| Compound | Symmetry | Case | Functional | Result |
|---|---|---|---|---|
| V5S2 | I4/mmm | - | rVV10 | frequency of the lowest Γ-point optical mode (negative values denote imaginary frequencies) 39.78 cm^-1 |
| tetragonal Fe3 Rh2 | P4/mmm | - | HSE06 hybrid DFT | V/N 13 Å³ per atom |
| orthorhombic Br6 C18 | Fdd2 | at a pressure of 1.5 GPa | r2SCAN+D3(BJ) | maximum first-shell C–neighbour separation r_max 1.385 Å; volumetric change -9.366 % |
| tetragonal Ru1 S4 Sr2 | I4/mmm | at a pressure of 4 GPa | r2SCAN meta-GGA | theoretical E_gap 0.0 eV |